{"compound": "clean NiSi(010) surface (indexed in Pnma with b as the shortest axis)", "system": "surface Ni atom (bonded to 4 Si, and to Si of the adsorbate; level with the adsorbate-free surface's top heavy atom) beside reacted Si2H6 (split into H4Si2 (on Ni) and 2 × H (on Si)), adsorption density 0.89 nm⁻²", "method": "r²SCAN+rVV10", "remark": "the thin slab distorts; the surface is metastable, as it has a lower form; other products may be lower", "d_min(Ni–Si) [Å]": 2.31, "maximum Ni–Si bond length [Å]": 2.44, "nickel–silicon bond distance to the adsorbate [Å]": 2.34}